Simulation summary

- gas-phase ion-pair dissociation e⁻ + Si(O)H(OH) → SiH(OH)⁺ + O⁻ + e⁻: PBE0-D3(BJ)//ωB97X-D3(BJ) (remark: not checked against measurements) thermochemical threshold energy at 0 K 13.39 eV
- gas-phase abstraction Ru(CH2CHCHCH2)(PhEt) + Cl → Ru(cyclo[C(CH2CH2)CHCHCHCHCH])(CH2CHCHCH2) + HCl, PhEt: ethylbenzene: PBE0-D3(BJ)//ωB97X-D3(BJ) (remark: the same calculation in ωB97M-V missed its lab check on activation energies; the saddle lies below the separated products) activation enthalpy at 298 K (from separated reactants, doublet path) -34.9 kJ/mol
- wurtzite AlN doped with In (8.33% of all cation sites), with the dopants filling adjacent c-planes in sequence, σ = 0, Al44In4N48 supercell, monodomain: r²SCAN+rVV10 (remark: not checked against measurements) elastic constant C11 383 GPa, elastic constant C12 136 GPa, elastic constant C13 107 GPa, elastic constant C33 375 GPa, elastic constant C44 111 GPa
- monoclinic hafnium oxide, Ti-vacancy pair (Ti(Hf)–v(O)), charge -1, spin 1/2, on the O site with 3 Hf at a mean 2.08 Å, about C1 symmetry, nucleus: Ti with 6 O at 2.04 to 2.41 Å, part of the defect and with the most spin: r²SCAN on HSE06 geometries net spin on the atom (in its Voronoi cell) 1.034 electrons
- one rhodium atom incorporated on the nickel sublattice of NiSi2 at 3.8 Å below the silicon-terminated (111) face: rev-vdW-DF2 (remark: this method missed its lab check on pure metals) substitution energy (Rh taken from solid Rh, Ni returned to ferromagnetic solid Ni) -0.57 eV
- diamond cubic Si (Fd-3m), Te on Si's site next to interstitial O, charge +2, C1 but nearly Cs symmetry: r2SCAN mean distance from O to 2 Si neighbours (for the defect's O, 64-site cell, one k-point) 1.614 Å, net spin moment 0 μB
- bare W(110), reaction Hf(OtBu)4 → C16H35HfO4* + H* (by C-H scission; Hf(OtBu)4 = tetrakis(tert-butoxo)hafnium) at a full inhibitor layer of pyridine (bound by pyridine → C5H4N* + ½ H2; 4.7 per nm²), 1.48 nm² cell: r²SCAN+rVV10 (remark: the inhibitors move aside, over an unknown barrier) reacting C-H distance at the transition state 1.65 Å, reacting H-W distance at the transition state 1.88 Å, reacting C-W distance at the transition state 2.39 Å
- AlN(0001) with 3/4 ML NH2 and 1/4 ML NH3 on the top-layer Al atoms, reaction Ru(dmbd)(CO)3 → Ru(dmbd)(CO)2* + CO (Ru(dmbd)(CO)3 = tricarbonyl(2,3-dimethylbutadiene)ruthenium), 1.00 nm² periodic slab, gas held at 10 Pa: transition-state theory on optB88-vdW//r²SCAN+rVV10 (remark: r2SCAN+rVV10 missed its lab check on sticking probabilities; a lower path may exist; the polar slab has an unscreened field; the saddle may be that of another motion) Arrhenius activation energy of the reaction from the adsorbed state (250 °C) 1.74 eV, log10 of the rate constant of the reaction from the adsorbed state in s⁻¹ (250 °C) -2.6, log10 of the reverse rate constant in s⁻¹ (250 °C) 7.4, log10 of the reaction probability per collision (250 °C) -13.8
- a bilayer of WSSe (Se-W-S from the bottom) on WSe2 in AbA BcB stacking, sites lettered from the bottom, anions in capitals, strained to a common lattice: HSE06-D3(BJ) on r²SCAN+rVV10 geometries (remark: not checked against measurements) electrostatic potential step (vacuum above minus below) -771.2 mV
- polar orthorhombic (Pca21) Hf0.5Zr0.5O2 with Al on 3.12% of the cation sites and Ta on 3.12% of the cation sites, 0 GPa, Hf15Zr15AlTaO64 quasirandom supercell, single configuration: HSE06 (remark: not checked against measurements) Hill bulk modulus 202 GPa, Hill shear modulus 108 GPa
- bcc niobium: r2SCAN (remark: not checked against measurements; the phonons aren't converged) product ρλ of resistivity and mean free path (constant mean free path) 3.96 ×10⁻¹⁶ Ω m²
- amorphous In2O3 (a-In2O3), O atom (bonded to 4 In; 3.63 Å from the defect) at interstitial H (charge +1; as a hydroxyl; nearest metals In at 2.7 Å, In at 2.7 Å, In at 2.8 Å, In at 3.1 Å and In at 3.3 Å): HSE06 on r²SCAN geometries (remark: such values missed their lab check; a learned potential made the glass; includes a lasting rearrangement of the glass) quadrupole coupling C_Q of ¹⁷O -2.53 MHz
- amorphous Ga-Zn oxide (Ga:Zn = 1:5), Zn atom (neighbours O at 1.93, 1.99, 2.02 and 2.05 Å; nearest metal Zn at 2.96 Å; 2.33 Å from the defect) at interstitial H (charge +1; as a hydroxyl; nearest metals Zn at 2.3 Å, Zn at 2.4 Å, Zn at 2.5 Å, Zn at 2.7 Å and Zn at 2.7 Å): HSE06 on r²SCAN geometries (remark: such values missed their lab check; a learned potential made the glass; includes a lasting rearrangement of the glass) quadrupole coupling C_Q of ⁶⁷Zn 32.6 MHz, field-gradient asymmetry η 0.32
- Ru2Si (Pnma, #62), freestanding 0.62 nm (001) film, 10-atomic-layer slab, Si-terminated on both sides, unrelaxed spacing of 0.24 Å to the subsurface Ru layer: r2SCAN (remark: not checked against measurements) excess energy over the bulk crystal (0 K, surplus atoms referred to diamond Si) 0.501 eV/atom, excess energy per nominal surface area (0 K, surplus atoms referred to diamond Si) 1.90 J/m²
- dissociative electron attachment to gas-phase IrO2I yielding I⁻ and IrO2: r²SCAN-D4//ωB97X-D3(BJ) (remark: not checked against measurements) thermochemical threshold energy at 0 K -0.15 eV
- beta-ZrSi (Cmcm), r2SCAN structure, axes c < a < b: HSE06 mean Fermi velocity 7.18 ×10⁵ m/s